Calculated properties

Task: estimate the r2SCAN+rVV10 result for a C atom (in C5H7O2; bonded to H and 2 C, and to Ir of the surface) of the adsorbed product of the step Cu(acac)2 → Cu(acac)* + acac* on Ir(111) (clean surface) (surface coverage 0.98 nm⁻²) (remark: the product may have lower forms).
Answer: bond distance R(C–H) 1.09 Å, d(C–C) 1.47 Å, C–Ir bond length to the surface 2.17 Å and vertical distance above the highest heavy atom of the adsorbate-free surface 2.3 Å

Task: estimate the r²SCAN result for a Ga atom (bonded to 4 O; 3.03 Å from the defect) at an O vacancy (charge +2; the missing O was bonded to 3 Ga; nearest metals Ga at 1.9 Å, Ga at 2.6 Å, Ga at 2.8 Å, Ga at 3.0 Å and Ga at 3.0 Å) in amorphous Ga-Zn oxide (Ga:Zn = 5:1) (remark: not checked against measurements; a learned potential made the glass; includes a lasting rearrangement of the glass; without the cell's charged background, about 0.2 eV higher per unit of positive charge; with the core hole its sign may differ).
Answer: initial-state Ga 1s core-level binding energy shift relative to the Ga average in the defect-free film 0.08 eV and initial-state Ga 1s core-level binding energy shift relative to the same atom in the defect-free structure 0.29 eV

Q: What does r²SCAN give for an O atom (bonded to 1 In and 3 Zn; 2.69 Å from the defect) at interstitial H (charge -1; as H on metal; nearest metals Zn at 1.6 Å, Zn at 1.7 Å, Zn at 2.0 Å, Zn at 2.6 Å and Zn at 3.4 Å) in amorphous In-Zn oxide (In:Zn = 1:3) (remark: such values missed their lab check; a learned potential made the glass; usually not the lowest form at this charge)?
A: The ¹⁷O quadrupole coupling constant (C_Q) is -2.18 MHz and the electric field gradient asymmetry parameter is 0.58.

Task: estimate the HSE06 result for the Zn$_{\mathrm{Al}}$-Zn$_{\mathrm{Al}}$ associate in corundum (Al$_2$O$_3$) (charge +1, spin 3/2, about C1 symmetry, nucleus: O with 3 Al at 1.88 to 2.01 Å and 1 Zn at 2.08 Å, 2.78 Å from the atom with the most spin) (remark: the ground state is unsure).
Answer: smallest-magnitude principal value of the ¹⁷O hyperfine tensor 5.93 MHz, ¹⁷O principal hyperfine coupling constant (middle by magnitude) 6.34 MHz, largest-magnitude principal value of the ¹⁷O hyperfine tensor -48.0 MHz and core-polarization contribution to the ¹⁷O isotropic hyperfine coupling constant 15.3 MHz

Q: What does rev-vdW-DF2 give for the reaction 5 TiCpCl3(g) + 31/4 Si3H8(g) → Ti5Si3(s) + 5 cyclo[CH(SiH3)CHCHCHCH](g) + 15/2 SiCl2(g) + 8 H2(g) + 31/4 SiH4(g) (remark: this method missed its lab check, putting depositions too far uphill)?
A: The electronic energy change of the reaction, ΔE is 14.71 eV, the ΔG$_{rxn}$ (200 °C, each gas at 1 bar) is 5.02 eV, the ΔG$_{rxn}$ (300 °C, each gas at 1 bar) is 3.23 eV and the ΔG$_{rxn}$ (400 °C, each gas at 1 bar) is 1.47 eV.

Task: estimate the PBEsol result for diffusion of the pair of substitutional Ru and a vacancy on Ni sites along the Σ5 (310)[001] symmetric tilt grain boundary in CsCl-type NiAl (remark: not checked against measurements).
Answer: E$_{seg}$ relative to the same defect in bulk NiAl (negative = bound) -0.35 eV

Q: What does r2SCAN+rVV10 on rev-vdW-DF2 geometries give for an ordered monolayer of the amine C10H6F17N (R-NH2 → RNH2*, R = 1H,1H,2H,2H-perfluorodecyl) on clean wz-ZnO(10$\bar{1}$0) surface (2-molecule cell, 2.39 molecules/nm²) (remark: not checked against measurements)?
A: The average reaction energy per adsorbate (uncoated surface and gas as reference, negative = favourable) is -2.48 eV.

Q: What does ωB97X-D3(BJ) give for gaseous CoEt(CO)4 (name: tetracarbonyl(ethyl)cobalt)?
A: The ZPVE is 2.723 eV.

Q: What does r2SCAN+rVV10 give for a Cl atom (in Cl3Ta; bonded to Ta; accepting an H bond from O; one of 3 alike) of the adsorbed product of the step O-H* + O-TaCl4* → (O)2TaCl3* + HCl (earlier: TaCl5 binds at O-H and loses Cl as HCl) on a-Ta$_2$O$_5$ with OH coverage of 4.7 nm⁻² (surface coverage 0.79 nm⁻²) (remark: one small patch, and a learned potential made the glass; the surface is metastable, as it has a lower form; the product may have lower forms)?
A: The bond distance R(Cl–Ta) is 2.43 Å, the r(H···A) as hydrogen-bond acceptor from O–H is 2.33 Å and the vertical distance above the highest heavy atom of the adsorbate-free surface is 0.1 Å.

Task: estimate the ωB97M-V/SMD//B3LYP-D4 with no outer waters result for the aqueous conversion of [Co(C2H8N2)3]²⁺ (octahedral, quartet, ligand bound by 6 amine N) to [Co(C2H8N2)3(H2O)]²⁺ (octahedral, quartet, ligand bound by 5 amine N) (balanced by liquid water; ligand, in any protonation state: ethylenediamine) (remark: not checked against measurements).
Answer: standard Gibbs energy difference (products − reactants) at 25 °C 32.0 kJ/mol

Task: estimate the RPBE on rescaled r2SCAN geometries result for a free-standing 2.14 nm thick (001) film of Al$_3$Ru$_2$ (I4/mmm, no. 139) (slab of 15 atomic planes cleaved to leave Al 1.26 Å above the underlying Ru plane on each face, conduction along [110] at 300 K) (remark: not checked against measurements).
Answer: ballistic Landauer conductance per unit width at μ − E$_F$ = -0.2 eV 15.9 G₀/nm, ballistic Landauer conductance per unit width at μ − E$_F$ = -0.1 eV 14.5 G₀/nm, ballistic Landauer conductance per unit width at μ − E$_F$ = +0.1 eV 12.5 G₀/nm and ballistic Landauer conductance per unit width at μ − E$_F$ = +0.2 eV 11.5 G₀/nm

Q: What does PBEsol give for Al_4/TiO$_2$(110) (rutile, clean surface) (prior to any reaction with the substrate) (remark: the same calculation in r2SCAN+rVV10 missed its lab check; an atom lies within the surface; the lowest form lies wholly beneath the top layer; the two forms lie at unlike depths, so it's no preference of shape; depends on the slab's thickness)?
A: The energy of the non-flat (heaped or upright) geometry referenced to the flat-lying geometry is 3.12 eV.

Q: What does r2SCAN+rVV10 give for the band of the symmetric C-H stretch of CH3 bonded to N (2 modes per cell) at the reacting site before the step O-Hf(C5H5)(NMe2)(OH)* + H2O → O-Hf(C5H5)(OH)2* + HNMe2 (earlier: HfCp(NMe2)3 binds at O-H and loses NMe2 as HNMe2, then H2O replaces the grafted group's NMe2 with OH, releasing HNMe2) on (101) surface of α-cristobalite SiO$_2$ with 4.9 Q³ silanols/nm² (computational cell 1.6 nm² in area)?
A: The mean bond distance of the stretching bonds is 1.100 Å and the interatomic force constant along the bond axis, from the Cartesian Hessian is 27.7 eV/Å².

Q: What does RPBE on r2SCAN geometries give for Ti diffusion via vacancies in NTa (P$\bar{6}$2m, no. 189) (Ta-site species + V_Ta pair, chemical-potential range cut off by elemental precipitation or spontaneous vacancies, stability against other compounds not imposed) (remark: the same calculation in r2SCAN missed its lab check; may not be converged with the cell's size; diffusion in real samples may be far faster)?
A: The activation energy of diffusion with equilibrium vacancies, Ta-rich is 5.99 eV and the activation energy of diffusion with equilibrium vacancies, N-rich is 4.03 eV.

Q: What does DD-r2SCAN give for Si on N's site next to interstitial H in beta-Si3N4 (P63/m) (on the N site with 3 Si neighbours at a mean 1.74 Å, net spin 0 μB at charge +2 and 1 μB at charge +1, in a metastable form at charge +2) (remark: one charge is never the lowest (negative U); the pair isn't bound at some charges; such values missed their lab check)?
A: The spectral width of the emission at T = 0 K (e⁻ capture, initial q = +2) is 0.68 eV.

Q: What does a collision-limit estimate on CCSD(T)//PBE0-D3(BJ) give for the gas-phase reaction InH3(py) → InH3 + pyridine (py: pyridine) (remark: not checked against measurements)?
A: The upper limit of log10 k∞ (k∞ in s⁻¹) at 200 °C is 7.6, the upper limit of log10 k∞ (k∞ in s⁻¹) at 300 °C is 9.2 and the upper limit of log10 k∞ (k∞ in s⁻¹) at 400 °C is 10.3.

Q: What does r2SCAN on r2SCAN+rVV10 geometries give for one H2 molecule in GeO$_2$ (amorphous) (remark: not checked against measurements; a learned potential made the glass; in some cells one of the path's saddles is unconfirmed, so the barrier may be too low, or the top is approximate, as no saddle converged)?
A: The median permeation barrier over 5 cells (highest point on the lowest-barrier path through the glass, relative to the free gas) is 0.31 eV and the diffusion energy barrier ΔE$_{diff}$ (top of the easiest pathway through the glass, with the lowest-energy site as zero), median value for 5 cells is 0.36 eV.

Task: estimate the LC-ωPBE-D3(BJ)/SMD//B3LYP-D4 with no outer waters result for the aqueous half-reaction [Sn(C6H5O7)(OH)3]²⁻ + 2 H⁺ + 2 e⁻ ⇌ [Sn(C6H4O7)(H2O)]²⁻ + 2 H2O (ligand, in any protonation state: citrate) (remark: the same calculation in ωB97M-V/SMD missed its lab check; the method's mean absolute error on like measurements is 0.44 V).
Answer: standard potential E° vs. SHE 0.02 V

Q: What does r2SCAN+rVV10 give for one Ne atom in Al$_3$O$_3$N (amorphous) (most stable site in a single supercell, center 2.24 Å from the nearest unperturbed host atom, shortest guest–host distance d(Ne–O) = 2.38 Å, static) (remark: a learned potential made the glass)?
A: The highest harmonic eigenfrequency of the guest with the glass immobilised is 320 1/cm, the 2nd highest harmonic frequency of the guest (host atoms fixed) is 180 1/cm and the 3rd largest harmonic wavenumber of the guest species with the host immobilized is 140 1/cm.

Q: What does ωB97X-D3(BJ) give for a reaction intermediate of YCl$_3$ + SiH$_2$Cl$_2$ → YHCl$_2$ + SiHCl$_3$ (ligand exchange, gas phase) (spin multiplicity 1, containing both the breaking and the forming bonds)?
A: The r_Y–Cl (bond cleaved in the reaction) is 2.69 Å, the Mayer bond order for the yttrium–chlorine bond that undergoes cleavage in the reaction is 0.45, the r_Si–H (bond cleaved in the reaction) is 1.55 Å, the Mayer bond order for the silicon–hydrogen bond that undergoes cleavage in the reaction is 0.71, the distance between the Y and H atoms that become bonded in the reaction is 2.19 Å and the bond order (Mayer) of the Y–H bond formed on going from reactants to products is 0.21.

Q: What does r²SCAN give for O$_2$Ru (P4$_2$/mnm, no. 136) (rutile-type, [010] shear of (001) planes, otherwise stress-free) (remark: not checked against measurements)?
A: The γ$_{eng}$ at τ$_{peak}$ is 33.7 %.

Q: What does r²SCAN give for an extra P atom in amorphous Ta50C25N25 (relaxed from the largest voids, mean over sites) (remark: not checked against measurements; a learned potential made the glass; the glass settled further at some sites)?
A: The solution energy relative to bulk P is 0.39 eV.

Task: estimate the r2SCAN + one-dimensional multiphonon theory with HSE06 coupling result for C$_{\mathrm{La}}$ in hexagonal La$_2$O$_3$ (P$\bar{3}$m1, no. 164) (net magnetization 1 μB (q = -2), 2 μB (q = -3), metastable geometry for q = -3) (remark: it has rearranged away from the named sites; one charge is never the lowest (negative U); the same atoms are lower as another defect; from an extrapolated curve; such values missed their lab check badly, and real capture can be far faster).
Answer: direct NMP electron capture cross section, 300 K, charge state -2 1.5e-19 cm²

Task: estimate the HSE06 ΔSCF on r2SCAN geometries result for a metal with a share of the trapped electrons at an O vacancy (charge 0) in amorphous InGaZnO_x (In/Ga/Zn molar ratio 3/2/1) (remark: not checked against measurements; a learned potential made the glass).
Answer: average Zn 2p binding energy shift for 5 sites occupied by Zn, with respect to the Zn average in the defect-free film 0.06 eV, lowest shift in Zn 2p core-electron binding energy (ΔCEBE) among 5 zinc sites, measured from the zinc mean in the defect-free film -0.23 eV, shift in Zn 2p core-electron binding energy (ΔCEBE) from the Zn average of the film without defects, maximum of 5 zinc sites 0.34 eV and Zn 2p ΔBE spread (1σ over the 5 selected sites that are Zn) 0.24 eV